First-principles data

* Mg3In2Sn in P4/mmm: r2SCAN meta-GGA nearest neighbours (Mg–In) 3.15 Å, nearest neighbours (Mg–Sn) 3.19 Å
* Rb2Pu2Br7 in #65: r2SCAN+U nearest neighbours (Pu–Br) 3.03 Å, nearest neighbours (Rb–Br) 3.34 Å
* Dy3Ir3Ga8 in Immm: r2SCAN meta-GGA nearest neighbours (Ga–Ga) 2.53 Å, nearest neighbours (Ir–Ga) 2.54 Å, nearest neighbours (Dy–Ir) 2.94 Å, nearest neighbours (Dy–Ga) 3.01 Å
* PuScSn6 in #123: r2SCAN meta-GGA nearest neighbours (Sc–Sn) 3.21 Å, nearest neighbours (Sn–Sn) 3.21 Å, nearest neighbours (Pu–Sn) 3.31 Å
* Tl2CeCu2S4 in #12: r2SCAN meta-GGA nearest neighbours (Cu–S) 2.31 Å, nearest neighbours (Ce–S) 2.74 Å, nearest neighbours (Tl–S) 3.18 Å
* TiV2Mn in #71: r2SCAN meta-GGA nearest neighbours (V–Mn) 2.48 Å, nearest neighbours (Ti–Mn) 2.55 Å
* Ca3Mn2N4 in #52: r2SCAN meta-GGA nearest neighbours (Mn–N) 1.82 Å, nearest neighbours (Ca–N) 2.40 Å
* BaMgZn2In2 in #164: r2SCAN meta-GGA nearest neighbours (Zn–In) 2.69 Å, nearest neighbours (Mg–Zn) 3.08 Å, nearest neighbours (Ba–In) 3.62 Å